First-principles data

With HSE06 hybrid DFT, we obtain for the Al–La complex (Al_Zr–La_Zr) in monoclinic zirconium dioxide [P21/c] (charge -1, spin 1/2, about C1 symmetry, nucleus: Zr with 7 O at 2.08 to 2.22 Å, 3.1 Å from the atom with the most spin) (remark: this charge is never the stable one; the isotropic part lacks core polarization) an anisotropic component (A∥ − A_iso)/2 of the ⁹¹Zr hyperfine tensor of 0.27 MHz.
Calculations on Au replacing Hf in ordered Hf0.5Zr0.5O2 [Pc] (polar orthorhombic phase, Hf and Zr in alternate (001) planes, charge 0, spin 1/2, about C1 symmetry, nucleus: Zr with 7 O at 2.02 to 2.26 Å, 2.13 Å from the atom with the most spin) with DD-PBE0 on HSE06 geometries (remark: hardly checked against measurements for such a metal; the isotropic part lacks core polarization) yield an anisotropic component (A∥ − A_iso)/2 of the ⁹¹Zr hyperfine tensor of 0.22 MHz.